Simulation summary

Compound & System & Method & Remark & Result \\
\hline
the aqueous equilibrium [In(H2O)6]³⁺ + CH4N2S ⇌ [In(CH4N2S)(H2O)5]³⁺ + H2O & ligand, in any protonation state: thiourea & r2SCAN-D4/SMD//B3LYP-D4 with no outer waters & the same calculation in ωB97M-V/SMD missed its lab check; the method's mean absolute error on like measurements is 8.8 log units & log stability constant (log₁₀ K) at 25 °C 2.2 \\
aqueous-phase conversion of [Sc(H2O)7]³⁺ to [Sc(HO2)(H2O)5]²⁺ by uptake of HO2⁻ and loss of 2 H2O & ligand, in any protonation state: peroxide & DLPNO-CCSD(T)/CBS//B3LYP-D4 plus ωB97M-V/SMD solvation with no outer waters & the same calculation in ωB97M-V/SMD missed its lab check; the method's mean absolute error on like measurements is 9.5 log units & log stability constant (log₁₀ K) at 25 °C 24.9 \\
the aqueous equilibrium [Ga(HO2)(H2O)5]²⁺ + HO2⁻ ⇌ [Ga(HO2)2(H2O)4]⁺ + H2O & ligand, in any protonation state: peroxide & ωB97M-V/SMD//B3LYP-D4 with no outer waters & this method missed its lab check; the method's mean absolute error on like measurements is 8.1 log units & log stability constant (log₁₀ K) at 25 °C 16.9; ΔrG° at 25 °C -96.2 kJ/mol \\
the aqueous equilibrium [ZrCl5(H2O)]⁻ + Cl⁻ ⇌ [ZrCl6]²⁻ + H2O & - & LC-ωPBE-D3(BJ)/SMD//B3LYP-D4 with no outer waters & the same calculation in ωB97M-V/SMD missed its lab check; the method's mean absolute error on like measurements is 8.8 log units & log stability constant (log₁₀ K) at 25 °C 5.0 \\
[Fe(H2O)6]²⁺ + CN⁻ = [Fe(CN)(H2O)5]⁺ + H2O (aqueous) & ligand, in any protonation state: cyanide & ωB97M-V/SMD//B3LYP-D4 with 12 explicit outer waters & this method missed its lab check; the method's mean absolute error on like measurements is 1.8 log units & log stability constant (log₁₀ K) at 25 °C 5.1; ΔrG° at 25 °C -28.9 kJ/mol \\
[In(NO3)(H2O)5]²⁺ + NO3⁻ = [In(NO3)2(H2O)4]⁺ + H2O (aqueous) & ligand, in any protonation state: nitrate & PBE0-D3(BJ)/SMD//B3LYP-D4 with 12 explicit outer waters & the same calculation in ωB97M-V/SMD missed its lab check; the method's mean absolute error on like measurements is 2.2 log units & log stability constant (log₁₀ K) at 25 °C 1.6 \\
the aqueous equilibrium [Pd(NH3)3(H2O)]²⁺ + NH3 ⇌ [Pd(NH3)4]²⁺ + H2O & - & PBE0-D3(BJ)/SMD//B3LYP-D4 with no outer waters & the same calculation in ωB97M-V/SMD missed its lab check; the method's mean absolute error on like measurements is 8.8 log units & log stability constant (log₁₀ K) at 25 °C 10.3 \\
[Ru(C2H3O2)(H2O)5]²⁺ + C2H3O2⁻ = [Ru(C2H3O2)2(H2O)4]⁺ + H2O (aqueous) & ligand, in any protonation state: acetate & PBE0-D3(BJ)/SMD//B3LYP-D4 with 12 explicit outer waters & the same calculation in ωB97M-V/SMD missed its lab check; the method's mean absolute error on like measurements is 2.2 log units; a structure keeps a stray imaginary mode & log stability constant (log₁₀ K) at 25 °C 5.1 \\
reaction [Ru(H2O)6]³⁺ + C2F3O2⁻ ⇌ [Ru(C2F3O2)(H2O)5]²⁺ + H2O in aqueous solution & ligand, in any protonation state: trifluoroacetate & r2SCAN-D4/SMD//B3LYP-D4 with 12 explicit outer waters & the same calculation in ωB97M-V/SMD missed its lab check; the method's mean absolute error on like measurements is 1.9 log units & log stability constant (log₁₀ K) at 25 °C 3.5 \\
aqueous equilibrium [Cu(SO4)(H2O)2]⁻ + SO4²⁻ ⇌ [Cu(SO4)2]³⁻ + 2 H2O & ligand, in any protonation state: sulfate & PBE0-D3(BJ)/SMD//B3LYP-D4 with 12 explicit outer waters & the same calculation in ωB97M-V/SMD missed its lab check; the method's mean absolute error on like measurements is 2.2 log units & log stability constant (log₁₀ K) at 25 °C -2.0 \\
reaction [VOF4(H2O)]²⁻ + F⁻ ⇌ [VOF5]³⁻ + H2O in aqueous solution & - & ωB97M-V/SMD//B3LYP-D4 with 12 explicit outer waters & this method missed its lab check; the method's mean absolute error on like measurements is 1.8 log units & log stability constant (log₁₀ K) at 25 °C -3.3; ΔrG° at 25 °C 18.9 kJ/mol \\
aqueous complexation reaction [Fe(H2O)6]3+ + C5H5N = [Fe(C5H5N)(H2O)5]3+ + H2O & ligand, in any protonation state: pyridine & PBE0-D3(BJ)/SMD//B3LYP-D4 with no outer waters & the same calculation in ωB97M-V/SMD missed its lab check; the method's mean absolute error on like measurements is 8.8 log units & log stability constant (log₁₀ K) at 25 °C 4.1 \\
formation of [CrCl(H2O)5]²⁺ from [Cr(H2O)6]³⁺ and Cl⁻ in aqueous solution with release of H2O & - & LC-ωPBE-D3(BJ)/SMD//B3LYP-D4 with no outer waters & the same calculation in ωB97M-V/SMD missed its lab check; the method's mean absolute error on like measurements is 8.8 log units & log stability constant (log₁₀ K) at 25 °C 12.2 \\
[Co(H2O)6]²⁺ + H2PO4⁻ = [Co(H2PO4)(H2O)5]⁺ + H2O (aqueous) & ligand, in any protonation state: phosphate & ωB97M-V/SMD//B3LYP-D4 with no outer waters & this method missed its lab check; the method's mean absolute error on like measurements is 8.1 log units & log stability constant (log₁₀ K) at 25 °C 4.9; ΔrG° at 25 °C -28.1 kJ/mol \\
binding of C2H2O2S²⁻ to [Fe(H2O)6]³⁺ in water to give [Fe(C2H2O2S)(H2O)4]⁺ and 2 H2O & ligand, in any protonation state: thioglycolate & ωB97M-V/C-PCM//B3LYP-D4 with no outer waters & the same calculation in ωB97M-V/SMD missed its lab check; a ligand is largely a radical, so the oxidation state is only formal & log stability constant (log₁₀ K) at 25 °C 50.2 \\
conversion of aqueous [Hg(H2O)6]²⁺ to [Hg(C3H4N2)(OH)(H2O)]⁺ with uptake of one C3H3N2⁻ and loss of 4 H2O & ligand, in any protonation state: imidazole & r2SCAN-D4/SMD//B3LYP-D4 with no outer waters & the same calculation in ωB97M-V/SMD missed its lab check; the method's mean absolute error on like measurements is 8.8 log units & log stability constant (log₁₀ K) at 25 °C 31.3 \\
reaction [Cu(H2O)6]²⁺ + C3H4N2 ⇌ [Cu(C3H4N2)(H2O)5]²⁺ + H2O in aqueous solution & ligand, in any protonation state: pyrazole & LC-ωPBE-D3(BJ)/SMD//B3LYP-D4 with no outer waters & the same calculation in ωB97M-V/SMD missed its lab check; the method's mean absolute error on like measurements is 8.8 log units & log stability constant (log₁₀ K) at 25 °C 5.8 \\
conversion of [Ca(H2O)9]²⁺ to dissolved [Ca(C3H2O4)(H2O)7] in water with uptake of one C3H2O4²⁻ and loss of 2 H2O & ligand, in any protonation state: malonate & ωB97M-V/C-PCM//B3LYP-D4 with no outer waters & the same calculation in ωB97M-V/SMD missed its lab check & log stability constant (log₁₀ K) at 25 °C 14.7 \\
reaction [Ni(H2O)6]²⁺ + S2O3²⁻ ⇌ [Ni(S2O3)(H2O)5] + H2O in aqueous solution & ligand, in any protonation state: thiosulfate & PBE0-D3(BJ)/SMD//B3LYP-D4 with 12 explicit outer waters & the same calculation in ωB97M-V/SMD missed its lab check; the method's mean absolute error on like measurements is 2.2 log units & log stability constant (log₁₀ K) at 25 °C 7.2 \\
the aqueous equilibrium [Ge(H2O)4]²⁺ + Cl⁻ ⇌ [GeCl(H2O)2]⁺ + 2 H2O & - & r2SCAN-D4/SMD//B3LYP-D4 with 12 explicit outer waters & the same calculation in ωB97M-V/SMD missed its lab check; the method's mean absolute error on like measurements is 1.9 log units & log stability constant (log₁₀ K) at 25 °C 3.7 \\
the aqueous equilibrium [Zn(H2O)6]²⁺ + CO3²⁻ ⇌ [Zn(HCO3)(OH)(H2O)4] + H2O & ligand, in any protonation state: carbonate & PBE0-D3(BJ)/SMD//B3LYP-D4 with 12 explicit outer waters & the same calculation in ωB97M-V/SMD missed its lab check; the method's mean absolute error on like measurements is 2.2 log units & log stability constant (log₁₀ K) at 25 °C 5.7 \\
reaction [Fe(H2O)6]³⁺ + C2H2N3⁻ ⇌ [Fe(C2H3N3)(OH)(H2O)4]²⁺ + H2O in aqueous solution & ligand, in any protonation state: 1,2,3-triazole & r2SCAN-D4/SMD//B3LYP-D4 with 12 explicit outer waters & the same calculation in ωB97M-V/SMD missed its lab check; the method's mean absolute error on like measurements is 1.9 log units & log stability constant (log₁₀ K) at 25 °C 6.9 \\
aqueous complexation of [Cd(H2O)7]²⁺ by C3H4N2 yielding [Cd(C3H4N2)(H2O)5]²⁺ + 2 H2O & ligand, in any protonation state: pyrazole & LC-ωPBE-D3(BJ)/SMD//B3LYP-D4 with no outer waters & the same calculation in ωB97M-V/SMD missed its lab check; the method's mean absolute error on like measurements is 8.8 log units & log stability constant (log₁₀ K) at 25 °C 4.4 \\
aqueous equilibrium [Cu(HO2)2(H2O)3] + HO2⁻ ⇌ [Cu(HO2)3(H2O)]⁻ + 2 H2O & ligand, in any protonation state: peroxide & r2SCAN-D4/SMD//B3LYP-D4 with no outer waters & the same calculation in ωB97M-V/SMD missed its lab check; the method's mean absolute error on like measurements is 8.8 log units & log stability constant (log₁₀ K) at 25 °C 11.2 \\